Simulation summary

Ti3AlC (R-3m), Br substituting for C, 1 in 7; DFT-HSE06; substitution energy: 5.43 eV
MgMoPd6 (P4/mmm), substitutional cobalt impurity at the palladium site (next to 4 Mo and 8 Pd), 1 in 24; BEEF-vdW (remark: doubtful: it includes the strain energy of another functional's geometry); substitution energy: 0.44 eV
Pt2Cu2Al (R-3m), Au substituting for Pt, 1 in 14; DFT-PBEsol; substitution energy: 0.30 eV
HfTiCu3 (P4/nmm), substitutional tantalum impurity at the hafnium site, 1 in 8; DFT-PBEsol; substitution energy: 0.78 eV